Within PBEsol + dilute-defect thermodynamics, the point defect Mo_Si in moly disilicide [I4/mmm, #139] (remark: not checked against measurements; may not be converged with the cell's size) is found to have an effective (Arrhenius) formation energy at 300 °C (stoichiometric crystal) of 5.00 eV, an effective (Arrhenius) formation energy at 300 °C (0.2 at.% excess Mo) of 0.00 eV and an effective (Arrhenius) formation energy at 300 °C (0.2 at.% excess Si) of 8.57 eV.